First-principles data

At the DFT-PBEsol level, a (0001) thin film of Sn3In (about 11 Å thick, with Ga for the outermost In) shows a work function of 4.20 eV.
At the DFT-r2SCAN level, AlPdZr2(1 1 0) (space group #123) (4.2 Å film) shows a work function of 3.74 eV.
At the DFT-PBEsol level, a (110) thin film of AlCoFe4 (about 8 Å thick, with Sn for the outermost Al) shows a work function of 4.69 eV.
According to DFT-PBEsol, the point defect Sb_Te (next to 3 Bi) in a sheet of ScGeBiTe4 (1 in 16) (remark: doubtful) has a work function of 5.77 eV.
According to DFT-HSE06, the (110) surface of AuO (space group I41/a) (12.0 Å film) has a work function of 6.46 eV.
At the DFT-r2SCAN level, PdZr2Ge2(1 0 0) (space group #127) (6.6 Å film) shows a work function of 3.48 eV.
According to rMS-RPBEl, the (010) surface of SrPt2SnAs (space group P21/m) (8.9 Å film) has a work function of 3.80 eV.
At the DFT-r2SCAN level, Al4Ni2Co(0 0 1) (space group #12) (12.4 Å film) shows a work function of 4.68 eV.
At the vdW-DF2 level, Ag2Te2Se(1 0 0) (space group #12) (6.9 Å film) shows a work function of 4.68 eV.
According to DFT-r2SCAN, the (10-10) surface of TaIrCo (space group P63/mmc) (11.0 Å film) has a work function of 3.76 eV.
At the DFT-r2SCAN level, a (100) thin film of IrRu3Hf4 (about 11 Å thick ({110} on the underlying cubic axes), with Fe for the outermost Ru) (remark: doubtful) shows a work function of 4.33 eV.
According to HSE12s, Al3Ru6Nb2Ti(0 0 1) (space group #71) (6.5 Å film) has a work function of 4.47 eV.
At the TM level, a (10-10) thin film of Nb2YB6 (about 14 Å thick ({11-20} on the underlying hexagonal axes)) shows a work function of 4.99 eV.
At the DFT-PBEsol level, a (001) thin film of Sn2In (about 7 Å thick, with Pb for the outermost Sn) shows a work function of 3.65 eV.
According to DFT-PBEsol, the point defect As_Se (next to 1 Mn and 2 Pt) in a sheet of Pt2MnSe6 (1 in 18) has a work function of 5.20 eV.
At the DFT-HSE06 level, CuNi3Ca2Si2(11-20) (space group #156) (9.9 Å film) shows a work function of 3.78 eV.
At the DFT-PBEsol level, Zr6NO2(0 0 1) (space group #58) (9.7 Å film) shows a work function of 3.03 eV.
At the DFT-HSE06 level, the (001) surface of Nb2Sn3 (space group Cmce) (10.6 Å film) shows a work function of 4.22 eV.
According to DFT (LDA), the point defect Sn_Sb in a sheet of Bi2Sb2Ga2Te9 (1 in 4) has a work function of 5.07 eV.
According to DFT-r2SCAN, SnTi2(0 0 1) (space group #63) (6.6 Å film) has a work function of 4.18 eV.
According to DFT-PBEsol, AgW7(0 1 0) (space group #65) (4.4 Å film) has a work function of 4.64 eV.
According to vdW-DF-cx, Al5Co4Ta(1 1 0) (space group #123) (6.0 Å film) has a work function of 4.78 eV.
According to HSE12, Cu2Ti(10-10) (space group #194) (4.2 Å film) has a work function of 3.54 eV.
According to DFT-PBEsol, PtCo2Si2(1 0 0) (space group #127) (13.2 Å film) (remark: doubtful: a missing or small moment may come from starting with too little spin, or none) has a work function of 4.94 eV.
At the DFT-r2SCAN level, the (100) surface of Sc2ZrAl5 (space group I4/mmm) (6.1 Å film) shows a work function of 3.89 eV.
At the DFT-r2SCAN level, a (110) film of Pd8In (about 12 Å thick ({100} on the underlying cubic axes), with Cu for the outermost Pd) shows a work function of 4.29 eV.
At the DFT (LDA) level, a (0001) film of Pt3Zn2 (about 11 Å thick ({111} on the underlying cubic axes), with Ir for the outermost Pt) shows a work function of 6.19 eV.
At the r2SCAN+SOC level, Ir2LaGeP(1 0 0) (space group #129) (6.2 Å film) shows a work function of 3.97 eV.
According to r2SCAN+rVV10, NiTaP(0 1 0) (space group #62) (3.6 Å film) has a work function of 4.62 eV.
According to DFT-HSE06, the point defect Se_P in a sheet of GeP (1 in 24) (remark: doubtful) has a work function of 4.09 eV.
According to DFT-HSE06, In2PdZr(1 1 0) (space group #123) (4.5 Å film) has a work function of 4.17 eV.
At the DFT-HSE06 level, CuNiSc(1 0 0) (space group #63) (5.9 Å film) shows a work function of 3.92 eV.